Calculations on h-BN-like AlN with 16.7% Sc substitution on the cation sublattice, layers constrained to be planar (clamped to the wurtzite phase's (0001) plane at -3% biaxial strain, one quasi-random Al40Sc8N48 cell) with GGA-PBEsol (remark: not checked against measurements) yield an energy relative to the wurtzite film of 540.7 meV per formula unit. Calculations on the dissociation of SiHN(C(CH₃)(NCH(CH₃)₂))(CH(CH₃)₂)* into SiN(C(CH₃)(NCH(CH₃)₂))(CH(CH₃)₂)* and H* on Co/Si-terminated CoSi₂(110) with optB88-vdW//rev-vdW-DF2 (remark: the same calculation in rev-vdW-DF2 missed its lab check; the saddle has no imaginary mode on a rigid slab; the surface itself rearranges) yield an activation barrier from the adsorbed reactant of 0.66 eV. Calculations on S at the coincidence boundary between Rh (111) and hexagonal wurtzite AlN (0001̄) terminated by N (one solute atom per 0.75 nm², matched at 4:3 surface cells, rotated by 30°, AlN strained by -0.1% and -0.1%) with RPBE (remark: the same calculation in r2SCAN missed its lab check; an idealized interface, with no sites tried inside the AlN; includes a transfer of charge that parted faces wouldn't have) yield a Rice-Wang change in the work of separation per solute atom (negative if embrittling) (solute on the AlN fracture surface) of -0.91 eV. With RPBE//rev-vdW-DF2, we obtain for dissociation of adsorbed AlH(CH₃)₂F into Al(CH₃)₂F* and H* on Al-terminated Al₃Ta(110) (remark: this method puts whole depositions too far uphill) a reaction energy (each species adsorbed separately) of 0.46 eV. With transition-state theory on PBEsol, we obtain for Cu/Rh(110) (single adatom) (remark: the same calculation in r2SCAN+rVV10 missed its lab check on barriers) a rate per path of hopping in the easiest direction (25 °C) of 2200 s⁻¹, a rate per path of hopping in the easiest direction (100 °C) of 150000 s⁻¹, a rate per path of hopping in the easiest direction (250 °C) of 1.8e+07 s⁻¹ and a rate per path of hopping in the easiest direction (400 °C) of 2.5e+08 s⁻¹. Calculations on the gas-phase reaction Co(iPr-fmd)3 → Co(iPr-fmd)2 + iPr-fmd (iPr-fmd: N,N'-diisopropylformamidinato) with a collision-limit estimate on r2SCAN-D4//PBE0-D3(BJ) (remark: not checked against measurements; the functionals disagree widely) yield a log10 of an upper bound on the high-pressure rate constant in s⁻¹ (200 °C) of 2.5, a log10 of an upper bound on the high-pressure rate constant in s⁻¹ (300 °C) of 6.2 and a log10 of an upper bound on the high-pressure rate constant in s⁻¹ (400 °C) of 8.8. Calculations on the reaction MoCl5 → MoCl4* + Cl* at a full inhibitor layer of bis(dimethylamino)dimethylsilane (bound by SiMe2(NMe2)2 → SiC6H17N2* + ½ H2; 2.0 per nm²) on bare Mo(110) (1.54 nm² cell, gas at 10 Pa) with transition-state theory on r2SCAN+rVV10 (remark: not checked against measurements; from a constrained structure, not a true saddle; the inhibitors move aside, over an unknown barrier; with estimated vibrations) yield a log10 of the reaction probability per collision (400 °C) of 0.0. With r²SCAN, we obtain for H at an interstitial site in amorphous In-Ga-Zn oxide (In:Ga:Zn = 3:1:2 at. ratio) (mean over samples) (remark: a learned potential made the glass; not checked against measurements; the RPA puts such levels lower in energy) a transition level below conduction band (+1/-1, between each charge's most stable site, counting only the hydride at -1) of -1.20 eV. Calculations on Mo₃Si-on-Mo₃Si(110) thermal ALD (Si termination, Mo(N(CH₃)₂)4 first, SiH₃CH₃ second) (doses: 10 Pa for 2 s then 100 Pa for 10 s, with 5 s purges) with a mean-field microkinetic model on rev-vdW-DF2 (worse than guessing on published processes) (remark: this model missed its lab check; growth from the precursor alone may be false; the model has no sink for the precursor's carbon, so any that stays limits growth; saturation is unsure, as dense layers rebuild the surface; no growth of Mo3Si, with solid C favoured; that may be false, as this functional puts deposition too far uphill; the precursor alone deposits more if its residues can form a compound) yield a net Mo growth per cycle (300 °C) of 0.00 atoms/nm², a net Si growth per cycle (300 °C) of 0.00 atoms/nm², a net Mo growth per cycle (400 °C) of 0.00 atoms/nm² and a net Si growth per cycle (400 °C) of 0.00 atoms/nm². With rev-vdW-DF2//r2SCAN+rVV10, we obtain for initially bare AlN(10-10), after replacing 3.2 N per nm² by 3 F each (0.93 nm² cell) a shift of the vacuum level from the unmodified surface (against the potential deep in the slab) of 3.38 eV. Calculations on the gas-phase reaction Cu(iPr-amd) → Cu(CH3) + CH3CH(CH3)NC(CH3)NCHCH3 (iPr-amd: N,N'-diisopropylacetamidinate) with r2SCAN-D4//PBE0-D3(BJ) (remark: the same calculation in ωB97M-V missed its lab check on main-group barriers; the saddle lies below the separated products) yield an activation enthalpy at 298 K (one step) of 56.4 kJ/mol. Calculations on interstitial H near the interface of SiO2 on the polar faces of 4H-SiC (4.1 Å into the amorphous SiO2 from interface 2, the C face, (000-1), of 4H-SiC against SiO2, bonded to 1 O at charge +1, bonded to 1 Si at charge -1) with HISS (remark: one site in one model; one charge is only metastable; the same calculation in HSE06 missed its lab check) yield a transition level above valence band of 4H-SiC (+1/0) of 4.10 eV. Calculations on [Hg(NH₃)₅]²⁺(aq) (trigonal bipyramidal, singlet) with B3LYP-D4/C-PCM with no outer waters yield a N-H bond length of the most positive H of 1.023 Å, a zero-point energy of 488.6 kJ/mol, a harmonic wavenumber of the symmetric stretch of the bonds to Hg of 330 cm-1 and a coordination number of Hg of 5. With r2SCAN+rVV10, we obtain for Hf(NMe2)4 adsorbed on β-Si3N4(0001) with 6.0 NH2 and 6.0 NH per nm² (coverage 0.67 per nm², intact) a deformation energy of the surface of 0.02 eV, a deformation energy of the adsorbate of 0.06 eV, an interaction energy of the deformed adsorbate and surface of -1.00 eV and a nonlocal dispersion term of the adsorption energy of -0.60 eV. Calculations on the reaction Sc* + F* + SiBr4(g) → ScBr* + SiFBr3(g) at a top Sc atom (originally bonded to 5 F) on ScF3(100) at its fivefold site (1.62 nm² cell) with rev-vdW-DF2//r2SCAN+rVV10 (remark: not checked against measurements) yield a reaction energy of the ligand's uptake of -0.40 eV. Calculations on the reaction Ru(tmm)(CO)3 → C7H5O3Ru* + H* (by C-H scission; Ru(tmm)(CO)3 = tricarbonyl(trimethylenemethane)ruthenium) at a full inhibitor layer of bis(dimethylamino)dimethylsilane (bound by SiMe2(NMe2)2 → SiC6H17N2* + ½ H2; 1.9 per nm²) on clean Ru(0001) surface (1.57 nm² cell, gas at 10 Pa) with transition-state theory on optB88-vdW//r2SCAN+rVV10 (remark: not checked against measurements; an unconfirmed saddle; assumes that the H is carried off; the inhibitors move aside, over an unknown barrier; with estimated vibrations) yield a log10 of the net rate per site in s⁻¹, ignoring competing reactions (150 °C) of -7.7, a log10 of the net rate per site in s⁻¹, ignoring competing reactions (250 °C) of -6.4 and a log10 of the net rate per site in s⁻¹, ignoring competing reactions (350 °C) of -5.6.